{"compound": "gas-phase dissociative electron attachment e⁻ + AlMe(NiPr2) → AlMe + NiPr2⁻", "method": "CCSD(T)//ωB97X-D3(BJ)", "remark": "not checked against measurements", "thermochemical threshold energy at 0 K [eV]": 1.50}
{"compound": "5-atom Zn cluster on the clean buckled-dimer Si(100)-p(2×2) surface", "system": "lowest-energy structure found, unreacted with the surface", "method": "PBEsol", "remark": "the same calculation in r2SCAN+rVV10 missed its lab check", "binding energy per atom against isolated adatoms (positive if bound) [eV]": 0.20, "energy to detach one atom as an isolated adatom [eV]": 0.55, "energy per atom relative to the bulk metal [eV]": 0.00, "binding energy per atom against free atoms (positive if bound) [eV]": 1.58, "energy to split into adsorbed clusters of 3 and 2 atoms [eV]": 0.62}
{"compound": "α-cristobalite SiO2(101) with 4.9 Q³ silanols/nm²", "system": "adsorbed product of the step O-H* + VCl4 → O-VCl3* + HCl, surface concentration Γ = 0.61 nm⁻²", "method": "r²SCAN on r²SCAN+rVV10 geometries", "remark": "the product may have lower forms", "shift of the vacuum level by the adsorbate (relative to the adsorbate-free surface) [eV]": 0.46}
{"compound": "amorphous In-Ga oxide (In:Ga = 1:2)", "system": "Ga atom (neighbours O at 1.83, 1.84 and 1.86 Å; H at 1.63 Å; nearest metal Ga at 2.84 Å; 1.63 Å from the defect) at an O vacancy holding one H (charge +1; as H on metal; the missing O was bonded to 2 In and 2 Ga; nearest metals Ga at 1.9 Å, In at 2.1 Å, In at 2.3 Å, Ga at 2.5 Å and Ga at 3.7 Å)", "method": "HSE06 ΔSCF on r²SCAN geometries", "remark": "not checked against measurements; a learned potential made the glass; the structure isn't a minimum in HSE06; without the cell's charged background, about 0.2 eV higher per unit of positive charge", "core-level Ga 2p binding-energy shift (relative to its element's mean in the defect-free film) [eV]": 0.28}
{"compound": "aqueous conversion of [TiO(C2H3O2)2(OH)2]²⁻ (distorted octahedral, singlet, ligand bound by 3 carboxyl O) to [TiO(C2H3O2)2(OH)2]²⁻ (square pyramidal, singlet, ligand bound by 2 carboxyl O)", "system": "ligand, in any protonation state: acetate", "method": "PBE0-D3(BJ)/SMD//B3LYP-D4 with no outer waters", "remark": "not checked against measurements", "standard Gibbs energy change at 25 °C [kJ/mol]": 2.8}
{"compound": "rutile SnO2", "space_group": "P42/mnm", "system": "Ga on Sn's site next to interstitial H, charge 0, Cs symmetry, atom: the defect's H, with 1 O as neighbours", "method": "r²SCAN", "distance H···O (to the nearest acceptor that the O-H faces) [Å]": 2.14, "distance O···O (to the nearest acceptor that the O-H faces) [Å]": 3.12, "angle O-H···O (to the nearest acceptor that the O-H faces) [degrees]": 179}
{"compound": "monoclinic HfO2", "space_group": "#14", "system": "Ca dopant on a Hf site (Ca_Hf), q = -1, S = 1/2, approximately C1 symmetry", "method": "r²SCAN on HSE06 geometries", "remark": "this charge is never the stable one", "net spin on all the Ca atoms [electrons]": 0.00, "net spin on all the Hf atoms [electrons]": -0.04, "net spin on all the O atoms [electrons]": 1.04}
{"compound": "Cu", "space_group": "Fm-3m", "system": "cleavage through a sheet of In on Cu sites in the (100) plane, 3.92 In per nm² or 1 per 4 primitive cells of the plane, neutral cell, cut between atomic planes 1.79 Å apart", "method": "RPBE on rescaled r²SCAN geometries", "remark": "not checked against measurements", "change in the rigid work of separation per In atom (from the pure crystal's) [eV]": -0.69, "peak traction (in rigid separation, estimated at r2SCAN's peak opening) [GPa]": 15.5, "relative change in the peak traction (from the pure crystal's, estimated at r2SCAN's peak opening) [%]": -15.1}
{"compound": "2H-WSe2", "system": "Se vacancy (V_Se), M_tot = 0 μ_B at q = 0, M_tot = 1 μ_B at q = -1", "method": "HSE06 + one-dimensional multiphonon theory", "remark": "from an extrapolated curve; such values missed their lab check badly, and real capture can be far faster", "direct multiphonon capture cross-section at 300 K (electron capture at charge 0) [cm²]": 4.9e-16, "direct multiphonon capture cross-section at 150 K (electron capture at charge 0) [cm²]": 1.3e-16, "direct multiphonon capture cross-section at 450 K (electron capture at charge 0) [cm²]": 7.8e-16, "direct multiphonon capture coefficient at 300 K (electron capture at charge 0) [cm³/s]": 8.7e-09, "activation energy of the capture cross-section near 300 K (electron capture at charge 0) [eV]": 0.04}
{"compound": "amorphous InGaZnO4 with 6.9 OH per nm²", "system": "band of the O-H stretch of hydrogen-bonded OH bonded to Ga and In (the lower in wavenumber of 2 such; one mode per cell) at the reacting site before the step O-SiH2(NEt2)* + H2O → O-SiH2(OH)* + HNEt2 (earlier: SiH2(NEt2)2 binds at O-H and loses NEt2 as HNEt2), 1.2 nm² cell", "method": "PBEsol", "remark": "one small patch, and a learned potential made the glass", "mean length of the stretching bonds [Å]": 1.010}
{"compound": "adsorbate-free (100) surface of Si0.5Ge0.5 with p(2×2)-ordered tilted dimers", "system": "surface Si atom (bonded to Si and 2 Ge, and to Cl of the adsorbate; 0.7 Å below the adsorbate-free surface's top heavy atom) beside intact adsorbed HfCl4, surface concentration Γ = 0.82 nm⁻²", "method": "r²SCAN on r²SCAN+rVV10 geometries", "remark": "one random arrangement of the alloy", "Bader charge of Si (ground state) [e]": 0.36, "Bader charge of Si (with the core hole, counting its charge) [e]": -0.41}
{"compound": "Ge-I", "system": "vacancy–H defect pair (V_Ge–H_i), at the measured lattice, charge 0, spin 1/2, about Cs symmetry, nucleus: Ge with 4 Ge at 2.45 to 2.48 Å, 2.48 Å from the atom with the most spin, mean of 2 alike", "method": "DD-PBE0 on HSE06 geometries", "remark": "probably depends on the cell's size; sensitive to the k-mesh", "net spin on the atom (in its Voronoi cell) [electrons]": 0.041}